Computed values

* chalcopyrite MgSiAs₂, Hf(Mg) defect, 1 in 10: r2SCAN total spin magnetic moment of the cell 2 Bohr magnetons, largest local spin magnetic moment μ_spin 0.694 Bohr magnetons
* Mn₂VPO₇ in Cm, Zn(Mn) defect, 1 in 8: r2SCAN+rVV10 total spin magnetic moment of the cell 35 Bohr magnetons, largest local spin magnetic moment μ_spin 4.193 Bohr magnetons
* RbLiCrO₄ in P31c, F(O) defect (5-fold site), 12.5% F: PBEsol+SOC total spin magnetic moment of the cell 0.999 Bohr magnetons, largest local spin magnetic moment μ_spin 0.846 Bohr magnetons, largest single-atom μ_orb (magnitude) 0.085 Bohr magnetons
* Mo3VTe8 in P-6m2, Sb substituting for Te (site 3 of 4), 1 in 24: r2SCAN (remark: doubtful: the moment doesn't fit the electron count, so bands are partly filled on this k-mesh) total spin magnetic moment of the cell 2.875 Bohr magnetons, largest local spin magnetic moment μ_spin 1.245 Bohr magnetons